First-principles data

According to EAM (force field), Pt4Ni5 (C2/m) has a min. optical phonon freq. at Γ (imag. as negative) of 63.15 cm-1.
According to DFT (PBEsol), CoNiCu$_4$ (#156) has a min. optical phonon freq. at Γ (imag. as negative) of 63.40 cm-1.